First-principles data

compound & space group & system & theory & result \\
\hline
BaCu(PO4)F & P212121 & (010) surface, ending in half a plane of O over half a plane of O, Cu, O, P, F, BaO, BaO, F, P, O, Cu, 2 O, 2 O and Cu & r²SCAN & atom-projected moment m of the Cu atoms closest to the surface 0.62 Bohr magnetons \\
Gd2Ti2O7 & Cmc21 & (100) surface, ending in Gd2Ti2O7 over Gd2Ti2O7 & r²SCAN & atom-projected moment m of the Gd atoms closest to the surface 6.80 Bohr magnetons \\
IrCuF₆ & P-1 & (10-1) surface plane, outermost layer a half-occupied layer of F, subsurface 2 F, CuIr, 2 F, 2 F, 2 F, CuIr, 2 F, 2 F, 2 F, CuIr, 2 F and 2 F & r²SCAN & atom-projected moment m of the Cu atoms closest to the surface 0.69 Bohr magnetons; atom-projected moment m of the Ir atoms closest to the surface 0.53 Bohr magnetons \\
VMnNiPt & Pmmm & (111) surface, ending in VMnNiPt over VMnNiPt & r²SCAN & atom-projected moment m of the Mn atoms closest to the surface 3.82 Bohr magnetons; atom-projected moment m of the Ni atoms closest to the surface 0.53 Bohr magnetons; atom-projected moment m of the V atoms closest to the surface 2.11 Bohr magnetons \\
VZnSF₅ & P-1 & (100) surface plane, outermost layer a half-occupied layer of F, subsurface a half-occupied layer of F, a half-occupied layer of V, a half-occupied layer of F, F, a half-occupied layer of F and S & r²SCAN & atom-projected moment m of the V atoms closest to the surface 0.74 Bohr magnetons \\
Sc6MgIn & P4/mmm & (101) surface, ending in half a plane of ScMg over 2 Sc & r²SCAN & atom-projected moment m of the Sc atoms closest to the surface 0.74 Bohr magnetons \\
FeCa₄N₄ & Ibca & (011) surface plane, outermost layer N, subsurface a half-occupied layer of N, Ca, Fe, Ca, Ca, 2 N, 2 Ca and N & r²SCAN & atom-projected moment m of the Fe atoms closest to the surface 1.49 Bohr magnetons \\
Heusler FeCo₂Ge & Fm-3m & (111) surface plane, outermost layer a half-occupied layer of Fe, subsurface Co & r²SCAN & atom-projected moment m of the Fe atoms closest to the surface 3.09 Bohr magnetons; atom-projected moment m of the Co atoms closest to the surface 1.62 Bohr magnetons \\
tavorite FeSO₄F & C2/c & (11-1) surface plane, outermost layer O, subsurface S, O and 2 O & r²SCAN+U & atom-projected moment m of the Fe atoms closest to the surface 3.98 Bohr magnetons \\
MnMgGe₂O₆ & C2/c & (010) surface plane, outermost layer MgO₂, subsurface MnGe₂O₂ & r²SCAN+U & atom-projected moment m of the Mn atoms closest to the surface 4.04 Bohr magnetons \\
Ru₂SrO₈ & R-3 & (10-11) surface plane, outermost layer O, subsurface RuO & r²SCAN & atom-projected moment m of the Ru atoms closest to the surface 0.31 Bohr magnetons \\
FeInB₂O₆ & R-3 & (2-1-16) surface plane, outermost layer O, subsurface B, O, O, O, FeIn and O & r²SCAN+U & atom-projected moment m of the Fe atoms closest to the surface 3.84 Bohr magnetons \\
Fe₇P₆O₂₄ & P-1 & (01-1) surface plane, outermost layer O (out of FeO), subsurface a half-occupied layer of O, Fe (out of FeO) and PO₂ & r²SCAN+U & atom-projected moment m of the Fe atoms closest to the surface 3.38 Bohr magnetons \\
InCo₂Y₂ & Cmmm & (110) surface plane, outermost layer Y, subsurface Co & r²SCAN & atom-projected moment m of the Co atoms closest to the surface 1.73 Bohr magnetons \\
gamma-MoCuO₄ & - & (01-1) surface plane, outermost layer 3 O, subsurface O & r²SCAN & atom-projected moment m of the Cu atoms closest to the surface 0.62 Bohr magnetons \\
Cu₂Rb₃Cl₇ & Ccce & (010) surface plane, outermost layer Cl, subsurface Rb & r²SCAN+rVV10 & atom-projected moment m of the Cu atoms closest to the surface 0.50 Bohr magnetons \\